Simulation summary

compound; symmetry; system; method; remark; cleavage energy [J/m²]
ordered InTe₀.₅Se₀.₅; P3̄m1, No. 164; free-standing 2D crystal, 2 layers; MACE-MPA-0+D3(BJ) (machine-learned potential); -; 0.24
ZrSe2I2; C2/m; sheet, 3 layers; r2SCAN+D3(BJ); -; 0.23
USeO₅; P2₁/m, No. 11; free-standing 2D crystal, 1 layer; r2SCAN+D3(BJ)-ATM; -; 0.36
AlPSiS; P3m1, No. 156; free-standing 2D crystal, 1 layer; rVV10; -; 0.32
Tl2O2ClBr; Pmm2; sheet, 2 layers; SevenNet-0+D3(BJ) (machine-learned potential); -; 0.23
zirconium tin selenide (Zr₄SnSe₁₀); C2/m, No. 12; free-standing 2D crystal, 1 layer; HSE06+D3; -; 0.24
hafnium tin sulfide (Hf₄SnS₁₀); C2/m, No. 12; free-standing 2D crystal, 1 layer; rev-vdW-DF2; -; 0.31
lithium chromium bromide (LiCrBr₄); P2/m, No. 10; free-standing 2D crystal, 3 layers; vdW-DF-C09; -; 0.40
titanium selenide (TiSe₂); P6₃/mmc, No. 194; free-standing 2D crystal, 1 layer; r2SCAN+D3(BJ); -; 0.12
TlOCl; Pmmn, No. 59; free-standing 2D crystal, 2 layers; r2SCAN+rVV10; -; 0.22
BiSb₂GaSe₆; Cm, No. 8; free-standing 2D crystal, 2 layers; rVV10; -; 0.41
Ga₂S₂Te; R3̄m, No. 166; free-standing 2D crystal, 2 layers; rVV10; -; 0.41
Sn2S3Se; C2/m; sheet, 1 layer; HSE06+D3; -; 0.20
CoTeBr; Pmmn, No. 59; free-standing 2D crystal, 2 layers; rVV10; -; 0.41
InSbS3; C2/m; sheet, 1 layer; HSE06+D3; -; 0.21
MoReS₃Te; Pmn2₁, No. 31; free-standing 2D crystal, 1 layer; rVV10; -; 0.54
tin selenide (Sn₂Se₃); R3̄m, No. 166; free-standing 2D crystal, 3 layers; rVV10; doubtful; 0.47
ordered AuBr₀.₅I₀.₅; P4₂cm, No. 101; free-standing 2D crystal, 2 layers; rVV10; -; 0.38
niobium sulfide (Nb₃S₄); P3̄m1, No. 164; free-standing 2D crystal, 2 layers; r2SCAN+D3(BJ)-ATM+SOC; -; 0.33
Hf3Zr2S4Se6; Cm; sheet, 2 layers; HSE06+D3; -; 0.25
ordered Hf₀.₇₅Ti₀.₂₅SSe; Pm, No. 6; free-standing 2D crystal, 1 layer; HSE06+D3; -; 0.25
Te₂Se; R3m, No. 160; free-standing 2D crystal, 4 layers; MACE-MPA-0+D3(BJ) (machine-learned potential); -; 0.55
Mn₂SSe₂; R3̄m, No. 166; free-standing 2D crystal, 1 layer; rVV10; -; 0.48
LuH₂Br; R3̄m, No. 166; free-standing 2D crystal, 1 layer; r2SCAN+D3(BJ); -; 0.27
ordered PdTeSe₀.₅S₀.₅; P3m1, No. 156; free-standing 2D crystal, 3 layers; rVV10; -; 0.93
hafnium zirconium niobium sulfide (HfZrNbS₆); P312, No. 149; free-standing 2D crystal, 1 layer; r2SCAN+D3(BJ); -; 0.39
ordered HfS₀.₅Se₁.₅; P2/m, No. 10; free-standing 2D crystal, 2 layers; PET-OMat-S+D3(BJ) (machine-learned potential); -; 0.43
hafnium sulfide (HfS₂); R3̄m, No. 166; free-standing 2D crystal, 1 layer; r2SCAN+rVV10; -; 0.27
GaAlSeS; P-3m1; sheet, 4 layers; MACE-MPA-0+D3(BJ) (machine-learned potential); -; 0.37
NbW₃S₇Se; Cm, No. 8; free-standing 2D crystal, 2 layers; r2SCAN+D3(BJ); -; 0.50
AlPS4; C2/m; sheet, 3 layers; rVV10; -; 0.36
zirconium sulfide (ZrS₂); R3̄m, No. 166; free-standing 2D crystal, 4 layers; LDA; -; 0.17